Simulation summary

Crystal	System	Method	Remark	Stable charge across the gap of bixbyite In2O3 [e]
O vacancy with one extra Cl atom near the interface between (001)-oriented bixbyite In$_{2}$O$_{3}$ and an amorphous Al$_{2}$O$_{3}$ overlayer	1.9 Å from interface 1 on the amorphous Al$_{2}$O$_{3}$ side	r2SCAN meta-GGA	one site in one model; shallow levels aren't counted	1